First-principles data

At the r2SCAN+rVV10 level, C4H18CaCl2O8 in C2/c shows a gap slope with pressure of 124 meV/GPa, a calculated gap slope with log volume of -2.48 eV, a calculated least direct gap slope with log volume of -2.76 eV and a hydrostatic bulk modulus of 19.9 GPa.
At the r2SCAN level, PdGeSb in P21/c shows a bulk modulus of 101 GPa.
At the r2SCAN level, Ba₂ZnIn₃Ga₄ in No. 115 shows a permittivity at 633 nm (ε1) of -1.1 and a permittivity at 633 nm (ε2) of 26.
At the r2SCAN level, Ti₁₂RhGa₃ in No. 123 shows an energy of formation of -0.32 eV per atom.